r2SCAN+rVV10 gives an N atom (bonded to 2 C and Hf, and to Si of the surface) of intact adsorbed Hf(NMe2)4 on (100) surface of Si0.5Ge0.5 with each dimer capped by OH at silicon and H at germanium, the groups alternating sides along the row (at a coverage of 0.82/nm²) (remark: one random arrangement of the alloy; at best metastable, as a reacted form is lower) a shortest N-C bond distance of 1.47 Å, a distance from N to its farthest bonded C neighbor of 1.49 Å, a d_N-Hf of 2.30 Å, a bond length between adsorbate N and surface Si of 1.90 Å and a vertical distance above the highest heavy atom of the adsorbate-free surface of 0.2 Å.
PBEsol on rescaled r2SCAN geometries predicts that a free-standing (101) slab, 1.12 nm thick, of Al2Cu (I4/mcm) (18 atomic planes, both sides ending in Al 0.34 Å above the adjacent Cu plane as cut, ordered Cl overlayer adsorbed on the upper side at 4.3 atoms nm⁻², current in the [1-1-1] direction at 300 K) (remark: not checked against measurements) has a G_ball/W (ΔEF = -0.2 eV) of 8.04 G₀/nm, a G_ball/W (ΔEF = -0.1 eV) of 7.24 G₀/nm, a G_ball/W (ΔEF = +0.1 eV) of 6.48 G₀/nm and a G_ball/W (ΔEF = +0.2 eV) of 6.51 G₀/nm.